Calculated properties

ZrTi$_2$N$_3$ [P$\bar{3}$m1, #164], zirconium-site niobium, dopant: Nb, 25%; rev-vdW-DF2; D(E) averaged from about 0.4 eV below to about 0.4 eV above E$_F$ 0.411 states/eV per atom
WNbSi$_4$ [C2/m, #12]; DFT-PBEsol; D(E) averaged from about 0.4 eV below to about 0.4 eV above E$_F$ 0.267 states/eV per atom
Zr$_2$Ta$_5$C$_7$ [C2/m, #12]; DFT-PBEsol; D(E) averaged from about 0.4 eV below to about 0.4 eV above E$_F$ 0.286 states/eV per atom
KIn$_2$Ga$_2$ [I4/mmm, #139]; DFT-r2SCAN; D(E) averaged from about 0.4 eV below to about 0.4 eV above E$_F$ 0.288 states/eV per atom
L12 Ag$_3$In, indium-site tin, 1/8 substitution; DFT-PBE (remark: doubtful); D(E) averaged from about 0.4 eV below to about 0.4 eV above E$_F$ 0.339 states/eV per atom
FeCo$_2$NiB$_4$ [Amm2, #38], neutral nitrogen interstitial defect, simulation box of 24 atoms; WC; D(E) averaged from about 0.4 eV below to about 0.4 eV above E$_F$ 0.504 states/eV per atom; spin polarisation near the Fermi level -5.90 %; M$_{tot}$ per cell 3.188 μ_B; largest atomic spin magnetic moment 1.009 μ_B
WGeSi [I4mm], neutral Si vacancy, 27-atom cell; DFT-PBEsol; D(E) averaged from about 0.4 eV below to about 0.4 eV above E$_F$ 0.351 states/eV per atom
TiCo$_2$NiSi$_2$ [Pmc2$_1$, #26], silicon-site aluminum (next to 5 Co, 3 Ni, 2 Si and 2 Ti), dopant: Al, 12.5%; DFT-PBEsol; D(E) averaged from about 0.4 eV below to about 0.4 eV above E$_F$ 0.673 states/eV per atom